DFT results

Calculations on the (210) surface of MgZn7Sc4Ti8Ta4O40 (P2) with r²SCAN yield a surface energy σ of 0.9 J/m2.